Simulation summary

r2SCAN (VASP) predicts that Ar_i at the (111) ESF in Ge in Fd-3m (in the q = 0 charge state) (remark: not checked against measurements) has a ΔE_seg (most stable site in or adjacent to the fault, < 0 if bound) of -1.454 eV.
RPBE on r2SCAN geometries gives Si replacing N at the metal-centered coherent twin boundary (cations on the twin plane), (111), in TiN in Fm-3m (remark: not checked against measurements) an E_seg at the site nearest the fault plane, negative for binding of -0.658 eV.
RPBE on r2SCAN geometries gives S on Ru's site at the I2 stacking fault on (0001) in Ru in P63/mmc (remark: not checked against measurements; a lower structure may be missing) an E_seg at the site nearest the fault plane, negative for binding of -0.570 eV.
RPBE on r2SCAN geometries predicts that iridium on a molybdenum site at a coherent twin boundary (CTB) on (112) in Mo in Im-3m (remark: not checked against measurements) has an E_seg at the site nearest the fault plane, negative for binding of -0.534 eV and a minimum segregation energy among sites near the fault, negative if attractive of -0.554 eV.
RPBE on r2SCAN geometries gives Rh-site Hf at the energy barrier top for 1/6[11-2] shear on (111) in Rh in Fm-3m (remark: not checked against measurements) an E_seg at the site nearest the fault plane, negative for binding of -0.102 eV and a minimum segregation energy among sites near the fault, negative if attractive of -0.127 eV.
PBEsol on r2SCAN geometries predicts that Y on Pt's site at the intrinsic stacking fault on (111) in Pt in Fm-3m (remark: not checked against measurements) has an E_seg at the site nearest the fault plane, negative for binding of -0.258 eV.
r2SCAN gives phosphorus on a nitrogen site at an I1-type (0001) stacking fault in InN in P63mc (in the q = 0 charge state) (remark: not checked against measurements) an E_seg at the site nearest the fault plane, negative for binding of -0.076 eV and a change in fault energy per 1% of sites, estimated for a dilute random solid solution of -0.9 mJ/m².
RPBE on rescaled rev-vdW-DF2 geometries predicts that Cl in place of one Mo atom 1.7 Å below the Si-terminated hexagonal MoSi2(10-11) surface (Cl relaxes off the site) (remark: the same calculation in rev-vdW-DF2 missed its lab check on pure metals; a host atom moved far off its site; metastable, as a structure with a displaced host atom lies lower; reference state: a host atom moved far off its site) has a seg. energy (ref. like site at depth 4.6 Å, negative favors this site) of -3.66 eV.
RPBE on rescaled rev-vdW-DF2 geometries predicts that Ti in place of one Co atom 3.0 Å below the Co/Si-terminated CoSi(100) surface (remark: the same calculation in rev-vdW-DF2 missed its lab check on pure metals) has a seg. energy (ref. like site at depth 4.3 Å, negative favors this site) of -0.51 eV.
r2SCAN gives one S atom replacing one Si atom at the (4,2)-type single Shockley SF on (0001) in SiC in P63mc (6H polytype, Zhdanov notation read towards the Si face, charge state 0) (remark: not checked against measurements; a lower structure may be missing) an E_seg at the site nearest the fault plane, negative for binding of -0.079 eV.
r2SCAN predicts that selenium replacing tellurium at the intrinsic stacking fault on the (111) plane in ZnTe in F-43m (in the q = 0 charge state) (remark: not checked against measurements) has an E_seg at the site nearest the fault plane, negative for binding of 0.012 eV, a minimum segregation energy among sites near the fault, negative if attractive of 0.004 eV and a change in fault energy per 1% of sites, estimated for a dilute random solid solution of -0.1 mJ/m².
r2SCAN gives titanium on a scandium site at a coherent twin boundary (CTB) on (111) in Al3Sc in Pm-3m (remark: not checked against measurements; the reference site may not be converged) an E_seg at the site nearest the fault plane, negative for binding of 0.050 eV, a minimum segregation energy among sites near the fault, negative if attractive of 0.037 eV and a change in fault energy per 1% of sites, estimated for a dilute random solid solution of 1.3 mJ/m².
HSE06 on r2SCAN geometries (VASP) gives yttrium replacing gallium at the intrinsic stacking fault on the (111) plane in GaP in F-43m (in the q = 0 charge state) (remark: not checked against measurements) an E_seg at the site nearest the fault plane, negative for binding of -0.180 eV.
BEEF-vdW on rescaled rev-vdW-DF2 geometries predicts that Mo substituting for one Si atom at a depth of 1.5 Å in Si-terminated IrSi(011) (cell edges b₀ < a₀ < c₀) (remark: the same calculation in rev-vdW-DF2 missed its lab check on pure metals; a whole plane shifted sideways, so it may depend on the slab's size; reference state: a whole plane shifted sideways, so it may depend on the slab's size) has a seg. energy (ref. like site at depth 4.5 Å, negative favors this site) of -0.09 eV.
PBEsol on r2SCAN geometries gives Nb on Au's site at the top of the slip by 1/6[11-2] on (111) in Au in Fm-3m (remark: not checked against measurements) an E_seg at the site nearest the fault plane, negative for binding of 0.128 eV and a minimum segregation energy among sites near the fault, negative if attractive of 0.010 eV.
PBEsol on r2SCAN geometries gives cadmium on a copper site at a coherent twin boundary (CTB) on (111) in Cu in Fm-3m (remark: not checked against measurements) an E_seg at the site nearest the fault plane, negative for binding of -0.029 eV.